Simulation summary

Within harmonic transition-state theory on RPBE//rev-vdW-DF2, *CCC → *C2 + *C on RhSi(011) (MnP type, Si-terminated, cell axes b < a < c) is found to have a log₁₀ of the forward rate constant k$_{f}$ (s⁻¹) at 200 °C of -9.9, a log₁₀ of the forward rate constant k$_{f}$ (s⁻¹) at 300 °C of -5.8, a log₁₀ of the forward rate constant k$_{f}$ (s⁻¹) at 400 °C of -3.0 and a log10 k$_{b}$ (s⁻¹ per site, unit coverages) at 300 °C of 0.4.